Computed values

[PET-OMat-S (machine-learned potential)] Ge4Si11C (#8), neutral antisite C on the Si sublattice (site 11 of 11), 32-atom cell, μi = μi(pure element): ΔEf = 1.25 eV
[r2SCAN+rVV10] 2H-CrS2 (#194), neutral S self-interstitial, 24-atom cell, Cr-rich growth conditions: ΔEf = 2.89 eV